Computed values

## tetragonal lanthanum iron copper antimonide (La$_{16}$FeCu$_{15}$Sb$_{32}$) in I$\bar{4}$2m
r2SCAN+rVV10 results
bulk modulus B: 73 GPa

## rhombohedral scandium tin telluride (Sc$_{2}$SnTe$_{4}$) in R$\bar{3}$m
hybrid DFT (HSE06) results
calculated E$_{g}$^dir: 1.37 eV
calculated E$_{g}$^SOC: 0.81 eV

## Ca5ZnO6 in C2/m
HSE06 with spin-orbit coupling where it matters, over all directions results
average electron effective mass: 0.42 m_e

## hexagonal C$_{18}$Rh$_{17}$SbV$_{36}$ in P$\bar{6}$m2
DFT (r2SCAN) results
volume per atom: 11.4 Å3/atom

## hexagonal lanthanum heptatantalate in P$\bar{6}$c2
the study of doping limits (r2SCAN, against HSE06's band edges) results
p-type Fermi level limit above E$_{v}$: 1.82 eV

## cubic magnesium nickel oxide (Mg$_{6}$NiO$_{8}$) in Fm$\bar{3}$m
DFT (r2SCAN) results
volume per atom: 9.6 Å3/atom

## monoclinic niobium nickel arsenide (Nb$_{2}$NiAs) in P2$_{1}$/m, (100) facet
the study of adsorption in HSE06+D4 (starting from r2SCAN's structures) results
energy change on hydrogen adsorption using the HSE06 hybrid functional with Grimme's D4 dispersion: -0.97 eV

## tetragonal neodymium orthoarsenate in I4$_{1}$/amd, C$_\text{As}$ center
the study of a defect (r2SCAN+rVV10, against HSE06's band edges, with one trapped carrier's self-interaction removed) results
E$_{form}$ (mid-gap Fermi level, growth conditions favoring the defect): 2.41 eV

## cubic intermetallic Y$_{12}$Ni$_{6}$Cd in Im$\bar{3}$, (110) facet
DFT (r2SCAN) results
remark: on (110), C next to Y, H to Ni and Y
DFT-r2SCAN reaction barrier for CH$_{4}$ dissociation from the adsorbed molecular precursor: 0.79 eV
dissociative adsorption barrier of gas-phase CH$_{4}$ (r2SCAN): 0.595 eV
r2SCAN dissociative adsorption energy of CH$_{4}$ (adjacent fragments): -1.18 eV
E$_{TS}$(CH$_{4}$ dissociation, r²SCAN): 0.60 eV

## triclinic ordered TiGe$_{0.125}$Si$_{0.875}$ in P$\bar{1}$
DFT (r2SCAN) results
average energy of a set of vacancies: 2.03 eV

## cubic Ag$_{8}$Br$_{48}$Cs$_{16}$GaSc$_{7}$ in Fm$\bar{3}$m
HSEsol results
formation energy from the elements: -1.65 eV per atom

## trigonal lithium hafnium sulfide (LiHf$_{3}$S$_{6}$) in P$\bar{3}$m1
rev-vdW-DF2 results
net spin moment: 0.00 μB/atom